DFT results

Calculations on an isolated neutral Al–Pt atom pair (lowest electronic state found, head-on collision, by centre-of-mass energy) with scalar-relativistic MP2 (remark: not checked against measurements) yield a r_min at 300 eV of 0.797 Å.
Calculations on an isolated pair of neutral Ni and Cd atoms (lowest electronic state found, head-on collision, by centre-of-mass energy) with scalar-relativistic LDA (remark: not checked against measurements) yield a r_min at 1000 eV of 0.612 Å and a r_min at 3000 eV of 0.4415 Å.
With scalar-relativistic PBE0, we obtain for an isolated neutral Ga–Rh atom pair (lowest electronic state found, head-on collision, by centre-of-mass energy) (remark: not checked against measurements) a r_min at 1 eV of 1.745 Å, a r_min at 3 eV of 1.671 Å, a r_min at 10 eV of 1.523 Å, a r_min at 30 eV of 1.331 Å, a r_min at 100 eV of 1.085 Å and a r_min at 300 eV of 0.847 Å.
With scalar-relativistic CCSD(T), we obtain for an isolated neutral O–Ge atom pair (lowest electronic state found, head-on collision, by centre-of-mass energy) (remark: not checked against measurements) a r_min at 1000 eV of 0.3984 Å and a r_min at 3000 eV of 0.2549 Å.
With scalar-relativistic MP2, we obtain for an isolated neutral O–W atom pair (lowest electronic state found, head-on collision, by centre-of-mass energy) (remark: not checked against measurements) a r_min at 300 eV of 0.674 Å, a r_min at 1000 eV of 0.4767 Å and a r_min at 3000 eV of 0.3247 Å.
With scalar-relativistic PBE0, we obtain for an isolated neutral Br–Cs atom pair (lowest electronic state found, head-on collision, by centre-of-mass energy) (remark: not checked against measurements) a r_min at 1 eV of 2.164 Å, a r_min at 3 eV of 2.071 Å, a r_min at 10 eV of 1.864 Å, a r_min at 30 eV of 1.580 Å, a r_min at 100 eV of 1.244 Å and a r_min at 300 eV of 0.949 Å.
Calculations on an isolated neutral Zr–Rh atom pair (lowest electronic state found, head-on collision, by centre-of-mass energy) with scalar-relativistic MP2 (remark: not checked against measurements; far from CCSD(T), as second order isn't enough) yield a r_min at 1 eV of 1.579 Å, a r_min at 3 eV of 1.546 Å, a r_min at 10 eV of 1.460 Å and a r_min at 30 eV of 1.320 Å.
Calculations on an isolated neutral F–Mg atom pair (lowest electronic state found, head-on collision, by centre-of-mass energy) with scalar-relativistic CCSD(T) (remark: not checked against measurements) yield a r_min at 1 eV of 1.292 Å, a r_min at 3 eV of 1.245 Å, a r_min at 10 eV of 1.136 Å, a r_min at 30 eV of 0.979 Å, a r_min at 100 eV of 0.717 Å and a r_min at 300 eV of 0.4917 Å.
Calculations on an isolated neutral Xe–W atom pair (lowest electronic state found, head-on collision, by centre-of-mass energy) with scalar-relativistic r2SCAN (remark: not checked against measurements) yield a r_min at 300 eV of 1.016 Å, a r_min at 1000 eV of 0.756 Å and a r_min at 3000 eV of 0.556 Å.
Calculations on an isolated pair of neutral Ni and Rh atoms (lowest electronic state found, head-on collision, by centre-of-mass energy) with scalar-relativistic Hartree-Fock (remark: not checked against measurements) yield a r_min at 3 eV of 1.921 Å, a r_min at 10 eV of 1.607 Å, a r_min at 30 eV of 1.323 Å, a r_min at 100 eV of 1.042 Å, a r_min at 300 eV of 0.814 Å and a r_min at 1000 eV of 0.605 Å.
Calculations on an isolated pair of neutral P and Ir atoms (lowest electronic state found, head-on collision, by centre-of-mass energy) with scalar-relativistic MP2 (remark: not checked against measurements; lacks spin-orbit coupling, which matters here) yield a r_min at 1 eV of 1.563 Å, a r_min at 3 eV of 1.523 Å, a r_min at 10 eV of 1.422 Å, a r_min at 30 eV of 1.265 Å, a r_min at 100 eV of 1.039 Å and a r_min at 300 eV of 0.815 Å.
Calculations on an isolated neutral Rh–Ba atom pair (lowest electronic state found, head-on collision, by centre-of-mass energy) with scalar-relativistic LDA (remark: not checked against measurements) yield a r_min at 1000 eV of 0.718 Å and a r_min at 3000 eV of 0.521 Å.